Calculated properties

crystal; system; method; remark; shortest bond length Hf-O [Å]; longest bond length Hf-O [Å]; bond length Hf-H [Å]
clean (001)-oriented monoclinic HfO₂ surface; "surface Hf atom (bonded to 6 O and H; 1.2 Å below the adsorbate-free surface's top heavy atom) beside reacted B2H6 (split into BH2 (on Hf and O) and BH4 (on Hf)), coverage 0.95 per nm²"; r2SCAN+rVV10; "the surface is metastable, as it has a lower form; other products may be lower"; 2.00; 2.32; 2.31